DFT results

1. rock-salt MgO with 4 Be for Mg in 16 formula units, one quasi-random cell, (111) film at -1% biaxial strain, space group P1, pseudocubic axes a ≤ b ≤ c: PBEsol on r2SCAN+rVV10 geometries (remark: this method missed its lab check; for one orientation of the dopants) a-axis high-frequency permittivity ε_∞ 3.16, ion-clamped dielectric constant along b 3.17, clamped-ion dielectric constant in the c direction 3.17
2. clean (-111)-oriented slab of monoclinic HfO2, ligand transfer O* + NbCl5 → O-NbCl4* + Cl*, which hands Cl to a top Hf atom (originally bonded to 6 O), in-plane supercell area: 1.31 nm2: r2SCAN+rVV10 r(Cl-Hf) at the TS, bond formed 2.46 angstrom, r(Nb-O) at the TS, bond formed 1.81 angstrom, Nb-Cl separation at the saddle point (bond broken in the reaction) 3.30 angstrom, lower bound on the imaginary frequency of the transition state 84 1/cm
3. SiC in P63mc, 4H polytype, in uniaxial strain normal to (10-10), lateral lattice held: RPBE σ_true at 16.7% tensile strain 46.5 GPa, σ_true at 18% tensile strain 46.5 GPa, σ_true at 18.8% tensile strain 45.2 GPa, σ_true at 19.5% tensile strain 44.3 GPa, σ_true at 21% tensile strain 39.0 GPa
4. clean Si(001)-2×1, strained by +3.0% in its plane, reaction GeH4(g) → GeH3* + H* (dissociative adsorption) at the two atoms of one dimer (bare Si and bare Si), 2.51 nm² cell: r2SCAN+rVV10 (remark: not checked against measurements) precursor-state adsorption energy before reaction (negative = bound) -0.47 eV, E_rxn (product vs. separated reactants) -2.43 eV
5. HCOOH(a) → HCOO(a) + H(a) on the Mo(110) surface with a preadsorbed bromine density of 5.3 atoms/nm², periodic surface cell of 1.12 square nanometres: harmonic transition-state theory on RPBE//rev-vdW-DF2 (remark: the layer rearranges into a higher form than its reference, and a lower one may exist) log10 k_b (s⁻¹ per site, unit coverages) at 300 °C 1.4
6. α-quartz SiO2 in P3221, interstitial Fe, charge +2, spin 2, about C1 symmetry: HSE06 total spin-up minus spin-down population of the Fe atoms 3.74 electrons, total spin-up minus spin-down population of the O atoms 0.25 electrons, total spin-up minus spin-down population of the Si atoms 0.01 electrons
7. gas-phase reaction RuCpEt(CO)2 + H2 → RuCpH(CO)2 + C2H6: transition-state theory on r2SCAN-D4//PBE0-D3(BJ) (remark: not checked against measurements; oxidative addition wasn't searched) log10 of the reaction frequency per molecule (s⁻¹) in 100 Pa of co-reactant at 200 °C -15.7, log10 of the reaction frequency per molecule (s⁻¹) in 100 Pa of co-reactant at 300 °C -12.2, log10 of the reaction frequency per molecule (s⁻¹) in 100 Pa of co-reactant at 400 °C -9.8
8. H_i near the m-HfO2(001)/a-SiO2 interface, in m-HfO2, 2.3 Å from interface 2, coordinated to 1 O for q = +1 and 2 Hf for q = -1: HSE06 (remark: one site in one model) total spin magnetic moment (q = 0) 1 μB, closest-neighbor bond length of the H atom, to Hf, charge state 0 2.14 angstrom, IAO charge of the H atom, charge state 0 0.02 e, max. Hirshfeld spin per atom (H, q = 0) 0.37 μB
9. amorphous phase of InGaZnO4 (3 K/ps quench), O atom (bonded to 2 In and 1 Ga; 3.40 Å from the defect) at an O vacancy holding one H (charge -1; as H on metal; the missing O was bonded to 2 Ga and 1 Zn; nearest metals Ga at 1.6 Å, Zn at 1.7 Å, Ga at 2.1 Å, Ga at 3.1 Å and Zn at 3.5 Å): r2SCAN (remark: such values missed their lab check; a learned potential made the glass; it may ionize in a larger cell; metals trap two of the electrons, and in HSE06 such forms are almost never as stable as charge +1) NQCC C_Q for ¹⁷O 5.61 MHz, η_Q 0.42
10. L12 TiPt3 in Pm-3m, No. 221: r2SCAN + Boltzmann transport with electron-phonon scattering (remark: this method missed its lab check) ρ_ph(295 K) 13.9 micro-ohm cm, electron mean free path at 295 K, ρλ/ρ_ph 25.7 nm
11. dissociative electron attachment to gas-phase BO(OH) forming OH⁻ and BO: ωB97M-V//ωB97X-D3(BJ) (remark: not checked against measurements) thermochemical reaction threshold ΔE(0 K) 4.51 eV
12. polar orthorhombic (Pca21) ZrO2 with La on 3.12% of the cation sites, Y on 3.12% of the cation sites and compensating vacancies on 1.56% of the O sites, stress-free, one quasi-random Zr30LaYO63 cell, uniform polarization reversal through the tetragonal structure: r2SCAN+rVV10 (remark: not checked against measurements) ferroelectric switching energy barrier 37.6 meV per formula unit, reaction energy of polarization switching, E_final − E_initial, without dopant rearrangement 27.1 meV per formula unit, P_s = ΔP/2 along the c axis 47.4 μC/cm²
13. hydroxylated monoclinic ZrO2(-111), with 4.5 bridging OH per nm², after adsorbing 3.0 HF per nm², removal of one surface atom as ZrF4(g), 1.33 nm² cell: r2SCAN+rVV10 (remark: not checked against measurements; a rebuilt layer, which a real surface needn't reach; an upper bound) E_rem, lowest value among the sites found, any ligands sourced from the surface 7.74 eV
14. amorphous Si3N4 film surface with NH2 and NH site densities of 4.3 and 4.3 nm⁻², respectively, reaction N-H* + SnCl4 → N-SnCl3* + HCl, at a gas pressure of 10 Pa, in a 1.16 nm² simulation cell: transition-state theory on HSE06-D3(BJ)//r2SCAN+rVV10 (remark: r2SCAN+rVV10 missed its lab check on sticking probabilities; its edge-sharing tetrahedra may be unusually reactive; one patch of a glass that a learned potential made; the saddle may be that of another motion; the slab has a lower form) log10 of net reaction events per site per second at 150 °C, disregarding competing reactions 3.4, log10 of net reaction events per site per second at 250 °C, disregarding competing reactions 4.1, log10 of net reaction events per site per second at 350 °C, disregarding competing reactions 4.1, log10 of net reaction events per site per second at 450 °C, disregarding competing reactions 4.1
15. alpha-Ti, diffusion of titanium-site zinc via titanium vacancies, path: the lowest for long-range travel within one plane: PBEsol (remark: a rival form or path lies close; this method missed its lab check) lowest principal value of the elastic dipole difference, saddle point minus orientation-averaged ground state (positive = expansive) -2.9 eV, intermediate principal component of the activation elastic dipole, saddle point minus orientation-averaged ground state (positive if it expands the crystal) -1.4 eV, largest principal value of the saddle-point elastic dipole tensor relative to the orientationally averaged ground-state dipole tensor (positive for lattice expansion) 8.2 eV
16. a-In–Ga–Zn–O with cation ratio In:Ga:Zn = 3:2:1, Ga atom (neighbours O at 1.84, 1.84 and 1.88 Å; H at 1.59 Å; nearest metal Ga at 3.00 Å; 1.59 Å from the defect) at an O vacancy holding two H (charge 0; as two H on metals; the missing O was bonded to 2 In, 1 Ga and 1 Zn; nearest metals Zn at 1.9 Å, Ga at 2.1 Å, In at 2.5 Å, In at 3.1 Å and In at 3.6 Å): HSE06 ΔSCF on r2SCAN geometries (remark: not checked against measurements; a learned potential made the glass) Ga 2p chemical shift in binding energy, referenced to the average of all Ga sites in the defect-free film -0.16 eV